Calculated properties

compound & case & theory & remark & result \\
\hline
the gas-phase dissociative electron attachment e⁻ + SiHFBr2 → SiHFBr⁻ + Br & - & PBE0-D3(BJ)//ωB97X-D3(BJ) & not checked against measurements & reaction threshold energy from thermochemistry at 0 K 1.89 eV \\
Hf(OiPr)4 adsorbed on bare W(110) & coverage 0.67 per nm², intact & r2SCAN+rVV10 & - & energy cost of deforming the surface to its adsorbed geometry 0.57 eV; adsorbate contribution to the deformation energy 3.40 eV; adsorbate-surface interaction energy E$_{int}$ at the adsorbed geometry -7.93 eV; change in nonlocal dispersion energy on adsorption -1.58 eV \\